## 180° domain wall of (010) orientation in HfO$_2$ in its polar orthorhombic Pca2_1 structure, with the tetragonal pattern kept and the polar layers shifted by half a cell, at +1% biaxial strain across the polar axis
r2SCAN results
remark: not checked against measurements
domain wall formation energy (DWE): 329.3 mJ/m²
E$_b$ for whole-wall migration by one step, oxygen staying within its cation tetrahedron: 20.1 mJ/m²
polarization discontinuity across the wall, O retained in its cation tetrahedron: 96.6 μC cm⁻²

## 180° domain wall of (100) orientation in ZrO$_2$ in its polar orthorhombic Pca2_1 structure, with the tetragonal pattern reversed and the polar layers in register
r2SCAN results
remark: not checked against measurements
domain wall formation energy (DWE): 256.4 mJ/m²
barrier for the whole domain wall to move one step, with oxygen crossing the cation plane: 22.0 mJ/m²
polarisation change across the domain wall, with oxygen crossing the cation plane: 135.9 μC cm⁻²

## 180° domain wall on the (21$\bar{3}$0) plane in wurtzite AlN, an IDB* with a kink every 2½ cells, whose step moves those kinks, at +4% biaxial strain across the polar axis
HSE06 on r2SCAN+rVV10 geometries results
remark: not checked against measurements
domain wall formation energy (DWE): 228.8 mJ/m²
domain-wall migration barrier per unit area: 126.7 mJ/m²

## the 180° domain wall on (21-30) in wurtzite ZnO, an IDB* with a kink every 2½ cells, whose step moves those kinks, at +5% biaxial strain across the polar axis
r2SCAN results
remark: not checked against measurements
domain wall formation energy (DWE): 122.6 mJ/m²
domain-wall migration barrier per unit area: 33.9 mJ/m²
difference in polarization between the domains on either side of the wall: 125.0 μC cm⁻²

## 180° domain wall on the (31$\bar{4}$0) plane in wurtzite CuI, an IDB* with a kink every 3½ cells, whose step moves those kinks, at +3% biaxial strain across the polar axis
LDA on r2SCAN+rVV10 geometries results
remark: not checked against measurements
domain wall formation energy (DWE): 54 mJ/m²
domain-wall migration barrier per unit area: 35.4 mJ/m²

## the 180° domain wall on (21-30) in wurtzite Zn0.500Mg0.500O, an IDB* with a kink every 2½ cells, whose step moves those kinks, one random arrangement of 216 sites
HSE06 on r2SCAN+rVV10 geometries results
remark: not checked against measurements
domain wall formation energy (DWE): 143 mJ/m²

## 180° domain wall on the (10$\bar{1}$0) plane in wurtzite CdSe, the zigzag inversion boundary IDB*, at -3% biaxial strain across the polar axis
HSE06 on r2SCAN+rVV10 geometries results
remark: not checked against measurements; the cell's two walls may interact
domain wall formation energy (DWE): 115.2 mJ/m²
domain-wall migration barrier per unit area: 210.3 mJ/m²